First-principles data

Compound & Symmetry & System & Functional & Remark & Result \\
\hline
Hg$_{3}$ZrSe$_{2}$Br$_{6}$ & P2$_{1}$/c & - & r²SCAN+rVV10 & - & net magnetization 0.00 Bohr magnetons per atom \\
Dy3Ga5O12 & Ia-3d & (100) surface & r2SCAN & may be polar & surface energy γ 1.73 J/m² \\